{"formula": "HfNbSi", "sg": "Ima2", "xc": "PBEsol+DMFT", "long-time d-shell moment in the paramagnet (maximum over sites) [μ_B]": 0.088, "instantaneous d-shell moment (maximum over sites) [μ_B]": 1.740, "effective mass enhancement": 1.063}
{"formula": "AgTi2", "sg": "I4/mmm", "case": "-1.5% uniaxial strain along [001]", "xc": "PBEsol+DMFT", "long-time d-shell moment in the paramagnet (maximum over sites) [μ_B]": 0.097, "instantaneous d-shell moment (maximum over sites) [μ_B]": 1.679, "effective mass enhancement": 1.168}
{"formula": "Co3Ge", "sg": "Pm-3m", "xc": "PBEsol+DMFT", "long-time d-shell moment in the paramagnet (maximum over sites) [μ_B]": 0.476, "instantaneous d-shell moment (maximum over sites) [μ_B]": 1.487, "effective mass enhancement": 1.824}
{"formula": "Ti2MoGa", "sg": "Fm-3m", "xc": "PBEsol+DMFT", "long-time d-shell moment in the paramagnet (maximum over sites) [μ_B]": 0.104, "instantaneous d-shell moment (maximum over sites) [μ_B]": 1.645, "effective mass enhancement": 1.150}